DFT results

Calculations on a sheet of Sb6SSe3Te5 (Cm) (2 layers) with HSE06+D3 yield a calculated VBM–CBM gap of 0.7 eV.
With r2SCAN, we obtain for PdPt3Si8 (C2/m) a calculated VBM–CBM gap of 0.0 eV.
Calculations on BiAsTe3 (P21/m) with HISS yield a calculated VBM–CBM gap of 0.9 eV.
With HSE12s+SOC, we obtain for ordered Ta<sub>0.5</sub>Nb<sub>0.5</sub>Mo (Cmm2, No. 35) a calculated VBM–CBM gap of 0.0 eV.